Simulation summary

When a (110) slab of monoclinic palladium germanide (Pd5Ge) [C2/m] (t_film = 13.3 Å) is calculated with DFT-r2SCAN, the E_surf is 1.42 J m-2.